Simulation summary

[rev-vdW-DF2//r2SCAN+rVV10] bare TiN(100) slab, reaction RuCp2 → C10H9Ru* + H* (by C-H scission, with the H going to the surface's N; RuCp2 = bis(cyclopentadienyl)ruthenium) at a full inhibitor layer of pyridine (bound by pyridine → C5H4N* + ½ H2; 4.5 per nm²), 1.78 nm² surface unit cell (remark: not checked against measurements; from a constrained structure, not a true saddle): transition-state energy referenced to the reactants at infinite separation = 3.67 eV, energy barrier with respect to the adsorbed state = 4.21 eV, transition-state destabilization by the inhibitor (positive if raised), inhibited minus uninhibited surface at their respective best sites = 3.26 eV
[LDA] bilayer α-In2Se3 with AcBbA BcCaB stacking (tetrahedral sides facing each other), under a normal load of 2 GPa, stacking sequence read from the bottom, uppercase = anion (remark: not checked against measurements; a layer's own planes slip at some shifts, so it may keep its form only by symmetry): calculated electronic band gap = 0.49 eV
[ωB97X-D3(BJ)] gaseous Mo(CF3)Cl5⁻, doublet, anion of: pentachloro(trifluoromethyl)molybdenum: min. Hirshfeld spin on one Cl atom = 0.00, highest Hirshfeld spin population among the chlorine atoms = 0.06
[PBEsol + Landauer transport] fcc Cu(111) / Ti-terminated Mn5Si3-type Ti5Si3(10-10) junction, sequence from the lowest layer up, 20:3 near-coincidence of surface cells, strains within 1.8%, 3° rotation between one crystal's close-packed rows and the next's (remark: the same calculation in r2SCAN missed its lab check on sharp joins of pure metals; an idealized interface; its magnetic state is unsure): RA product = 3.10 fΩ m², mean probability of electron backscattering into the lower Cu for incidence from that side = 82.7 %, average electron reflection probability on incidence from the upper Ti5Si3 = 36.5 %, G/A (Landauer) = 0.1922 ×10¹⁵ S/m²
[B2GP-PLYP-D3(BJ)//ωB97X-D3(BJ)] gas-phase dissociative ionization e⁻ + GeMe(CF3) → GeMe⁺ + CF3 + 2 e⁻ (remark: not checked against measurements): thermochemical threshold at 0 K = 9.71 eV
[HSE06] diamond cubic Si (#227), silicon–tin defect pair (Si_i–Sn_Si), spin-polarized, total moment 1 μB at charge state +1 and 0 μB at charge state 0, not the lowest-energy structure but a metastable one at charge state +1 (remark: one charge is never the lowest (negative U); it has rearranged away from the named sites; the pair isn't bound at some charges; one vibration describes it poorly; from an extrapolated curve; such barriers missed their lab check, and real ones can be far lower): classical thermal barrier for hole capture from the 1D configuration-coordinate model, starting charge state 0 = 0.10 eV
[LAK on r2SCAN geometries] low-density amorphous InGaZnO4 (5.53 g/cm³), In atom (bonded to 6 O; 3.30 Å from the defect) at interstitial H (charge +1; as a hydroxyl; nearest metals In at 2.6 Å, In at 2.6 Å, Zn at 2.8 Å, Ga at 3.0 Å and Ga at 3.0 Å) (remark: such values missed their lab check, which had only other elements; a learned potential made the glass): ¹¹⁵In nuclear quadrupole coupling constant (C_Q) = -217 MHz
[PBEsol] Cu (#225), Au solute substituting for Cu at the 60° dislocation with Burgers vector 1/2⟨110⟩, b = 1/2⟨110⟩, line direction ⟨110⟩, slip plane (111), defect spacing of 7.6 Å along the line (remark: the same calculation in r2SCAN missed its lab check): dislocation binding energy Eb (Eb > 0 means attraction) = 0.27 eV
[r2SCAN+rVV10] amorphous Al2O3 with 7.2 OH/nm², (dimethylamino)dimethyl(octyl)silane adsorbed, 2.22 nm² surface unit cell (remark: not checked against measurements; crowded by its periodic images; one patch of a glass that a learned potential made; the slab has a lower form): E_ads of the molecule (negative = bound) = -1.76 eV
[r²SCAN] amorphous indium gallium zinc oxide with an atomic ratio of In:Ga:Zn = 1:2:1, O atom (bonded to 1 In and 2 Ga; 2.49 Å from the defect) at an O vacancy holding one H (charge -1; as H on metal; the missing O was bonded to 1 In, 2 Ga and 1 Zn; nearest metals Ga at 1.8 Å, In at 2.0 Å, In at 2.2 Å, Zn at 2.5 Å and In at 3.2 Å) (remark: not checked against measurements; a learned potential made the glass; the structure isn't a minimum in HSE06; metals trap two of the electrons, and in HSE06 such forms are almost never as stable as charge +1; without the cell's charged background, about 0.2 eV higher per unit of positive charge; with the core hole its sign may differ): O 1s BE shift (initial state only) vs. mean O BE of the defect-free film = -0.56 eV, initial-state ΔBE(O 1s) vs. the same atom without the defect = -0.21 eV
[binary-encounter-Bethe (BEB) theory on Hartree-Fock orbitals with an ωB97M-V threshold] gaseous SbOCl, name: chlorooxoantimony (remark: not checked against measurements): total electron-impact ionization cross section at 12 eV = 0.223 Å², total electron-impact ionization cross section at 15 eV = 1.21 Å², total electron-impact ionization cross section at 20 eV = 3.23 Å², total electron-impact ionization cross section at 30 eV = 5.91 Å², total electron-impact ionization cross section at 50 eV = 8.04 Å², total electron-impact ionization cross section at 70 eV = 8.46 Å²
[one-shot HSE06 on r2SCAN+rVV10 orbitals and geometries] a free-standing (111) film of 5 cation layers cut from polar orthorhombic (Pca21) Hf0.5Zr0.5O2, polar axis c, Hf and Zr in alternate planes, with 1 NH3 taken up on each face per 45 Å² cell (remark: not checked against measurements; sensitive to the arrangement of H; the k-mesh can miss a band edge): Eea relative to the bulk conduction-band edge (positively polarised face) = 0.27 eV, electron affinity from the bulk CBM at the negative polar surface = 1.81 eV